Calculated properties

Hf2Ti6SiGe3 in C2 by r2SCAN meta-GGA -> mean distance from the Ti site to its 15 nearest neighbours 3.063 Å